Computed values

Cs2CdBr2F2 in I4/mmm / HSE / theoretical min. direct gap 4.63 eV / theoretical band gap with SOC 4.39 eV / theoretical min. direct gap (incl. SOC) 4.43 eV
brannerite-type ZnV2O6 in C2/m / r²SCAN / n-type DOS effective mass 11 m_0 / effective density of states at the conduction band edge at 300 K 8.8e+20 cm⁻³ / spacing of the two lowest CBs 0.02 eV / hole effective mass mh* 1.5 m_0 / mdh* 2.8 m_0 / valence band effective density of states Nv at 300 K 1.2e+20 cm⁻³
Li2AgPbF8 in Cmmm / HSE / theoretical bandgap 3.05 eV
InV3O8 in P1 / r²SCAN+U / n-type DOS effective mass 6.2 m_0 / effective density of states at the conduction band edge at 300 K 3.9e+20 cm⁻³ / splitting between the lowest CB and the next like-spin CB 0.08 eV / absolute energy difference between the majority- and minority-spin conduction band edges 0.21 eV / hole effective mass mh* 3.3 m_0 / mdh* 2.5 m_0
CaHfRh2 in P4/mmm / r²SCAN / unscreened Drude plasma frequency ħω_p 4.52 eV / minimum unscreened plasma energy over polarizations 4.09 eV / lowest plasmon frequency 11.14 eV / localised surface plasmon Q factor (−ε1/ε2) for 633 nm light 0.29 / solar absorptance of an opaque sample 41 % / luminous transmittance T_lum for a 10 nm thin film 40 %
RbAgHfS3 in P21/m / r²SCAN / energy separation between the two highest valence bands 0.36 eV
Sc2VO5 in Pna21 / r²SCAN+U / electron effective mass m* 3.30 m_0
SrPd2SnP in P4/nmm / r²SCAN / unscreened Drude plasma frequency ħω_p 4.92 eV / minimum unscreened plasma energy over polarizations 4.53 eV / lowest plasmon frequency 13.29 eV / localised surface plasmon Q factor (−ε1/ε2) for 633 nm light 0.74 / solar absorptance of an opaque sample 39 % / luminous transmittance T_lum for a 10 nm thin film 47 %
KMo5O13 in P21 / r²SCAN+U / single-crystal elastic constant C44 43.6 GPa / single-crystal elastic constant C55 93.0 GPa / single-crystal elastic constant C66 43.6 GPa / single-crystal elastic constant C15 6.9 GPa / single-crystal elastic constant C25 -9.4 GPa / single-crystal elastic constant C35 45.4 GPa
V2CoRh9 in P4/mmm / r²SCAN / V 3d orbital occupancy per atom 3.7 / EF-referenced center of mass of the occupied V 3d partial DOS -2.40 eV / Co 3d orbital occupancy per atom 7.5 / EF-referenced center of mass of the occupied Co 3d partial DOS -3.02 eV / Rh 4d orbital occupancy per atom 8.2 / EF-referenced center of mass of the occupied Rh 4d partial DOS -3.10 eV
Ba2AsF7 in C2/c / r²SCAN / effective hole mass along a direction tilted 13° from the normal to the a–b plane 8.9 m_0 / effective mass of holes at 13° to the a-axis 10 m_0 / b-axis hole effective mass 17 m_0
Sc3CrGa3Ge2 in P-62m / r²SCAN / total magnetic moment per atom 0.00 μ_B/atom